Calculated properties

1. TiSiC₂ (P3m1), Sb-for-Si substitution (site 1 of 2), 1 in every 8 substituted: LAK calculated maximum bandgap in the neighbourhood of the Fermi energy 1.188 eV, calculated ε(lowest unoccupied) − ε(highest occupied) 0.000 eV
2. GeSiN₂O (P2₁), neutral O monovacancy, cell size N_atoms = 30: PBEsol mean radial shift ⟨Δr⟩ of the defect's first neighbours (negative if inward) -0.255 Å, maximum atomic displacement in the host lattice 0.374 Å
3. ZrTaNbVC4 (R3m): PBE electronic DOS in a window of about ±0.4 eV centered on the Fermi energy 0.375 states/eV per atom
4. Fe₂CoNi (P4/mmm): EAM (force field) isotropic shear modulus μ (Hill approximation) 45.84 GPa, polycrystalline Young's modulus (Hill) 124.1 GPa, elastic tensor component C11 154.7 GPa, elastic tensor component C12 136.0 GPa, elastic tensor component C13 129.5 GPa, elastic tensor component C33 168.5 GPa
5. CdO (Fm-3m): PBEsol+SOC electronic DOS in a window of about ±0.2 eV centered on the Fermi energy 0.249 states/eV per atom, ⟨vF⟩ 2.252 10⁵ m/s
6. lonsdaleite Si, (11-20) surface plane, H-capped slab of thickness 9.6 Å: PBE CBM depth below vacuum 3.4 eV
7. Co₈Si₂VGe (Pm): PET-OMat-S (machine-learned potential) formation energy -0.3 eV/atom
8. GeSSe (P3m1), two-dimensional structure, 4 ML: LDA (remark: doubtful) electron work function 6.0 eV
9. zinc-blende BP (F-43m), (110) surface, 8.0 Å film: HSE06 calculated E_gap 1.4 eV; vs experiment: bulk BP (adamantine, F-43m): band gap 2.0 eV (300 K)
10. ZrSnS₄ (P2/m): PBE+D3(BJ) atomic volume 22 Å³ per atom
11. WC-type VN (P-6m2), (11-20) surface, 5.5 Å film: PBE mean NN distance 1.966 Å, geometric slab thickness excluding atomic radii 3.917 Å, shortest nearest-neighbor distance 1.908 Å
12. NaCl-type MgTe, (001) surface plane, thickness t = 9.0 Å: LDA IP 5.2 eV
13. Hf₂TiSi₃C₆ (P31m): HSE06 calculated E_gap 1.8 eV
14. fluorite-type Al2Cu (Fm-3m), (110) surface, 10.1 Å film: rSCAN electronic DOS in a window of about ±0.2 eV centered on the Fermi energy 0.320 states/eV per atom
15. ordered W₀.₅Mo₀.₅Si₂ (Cmmm), (010) surface plane, thickness t = 11.7 Å: PBEsol E_surf 2.7 J/m2
16. Sc3InGa2Al2O12 (R3): PW91 (remark: doubtful) hole effective mass mh* harmonically averaged over directions 2.286 m_0
17. CaMg₂Sb₂ (P-3m1), (10-11) surface plane, thickness t = 10.6 Å: r2SCAN IP 5.1 eV
18. Pt₅NiSi₃ (Amm2), (010) surface plane, thickness t = 16.9 Å: PBEsol mean NN distance 2.385 Å, geometric slab thickness excluding atomic radii 15.23 Å, shortest nearest-neighbor distance 2.286 Å
19. Be₅ZnO₆ (Cm): HSE06@PBE calculated E_gap 6.0 eV
20. Ta2AsP (Imm2), (010) surface, 5.1 Å film: PBE electron work function 4.5 eV
21. RbTlO (P4/nmm), (100) surface plane, thickness t = 5.1 Å: HSE06@PBE IP 4.3 eV
22. ordered GaAs₀.₅P₀.₅ (Cm), (010) surface plane, thickness t = 5.9 Å: PBE+D3(BJ) IP 5.5 eV
23. B1 LaSe, (001) surface plane, thickness t = 9.2 Å: PBEsol electronic DOS in a window of about ±0.2 eV centered on the Fermi energy 0.522 states/eV per atom
24. wolframite InTaO₄ (P2/c), (010) surface plane, thickness t = 11.6 Å: r2SCAN mean NN distance 1.948 Å, geometric slab thickness excluding atomic radii 10.21 Å, shortest nearest-neighbor distance 1.876 Å